Computed values

TaV$_{3}$Co$_{4}$Ge$_{4}$ in Cc
functional: HSE06
calculated band-gap energy: 0.00 eV

C$_{6}$H$_{2}$B$_{2}$Cl$_{2}$O$_{4}$ in P$\bar{1}$
functional: LDA
calculated band-gap energy: 3.25 eV

ordered WTe$_{1.75}$S$_{0.25}$ in Pm, -1.5% biaxial strain in the (001) plane
functional: HSE06+D3(BJ)
calculated band-gap energy: 0.00 eV

Ru3Co2 in I4/mmm, +2.4% uniaxial strain along [001], other dimensions held
functional: HSEsol
calculated band-gap energy: 0.00 eV